LAK on r2SCAN geometries run on amorphous In-Ga-Zn oxide (In:Ga:Zn = 2:1:3), Zn atom (bonded to 4 O; 3.47 Å from the defect) at an O vacancy (charge +2; the missing O was bonded to 2 In and 2 Zn; nearest metals Zn at 2.1 Å, In at 2.3 Å, In at 2.3 Å, Zn at 2.4 Å and Zn at 3.5 Å) (remark: such values missed their lab check; a learned potential made the glass) finished: ⁶⁷Zn quadrupole coupling C_Q (eQV_zz/h) = 34.3 MHz
r2SCAN+rVV10 run on ZrS2(10-10) slab (P-3m1), 1T polytype, 15.9 Å slab, with a stepped cut in a cell of 3.68 × 11.71 Å, for the outermost S atom finished: partial charge from Bader analysis = -0.98 e, d_min(S-Zr) = 2.428 Å